Computed values

r²SCAN gives Sc segregant at the Σ3 (112)[1-10] STGB in bcc Mo (most favorable segregation site, 1 solute per 0.73 nm²) a shortest Sc-Mo distance from the solute of 2.79 Å, a Bader charge of the Sc solute of 1.38 e and a Voronoi volume of the Sc solute of 16.9 Å³.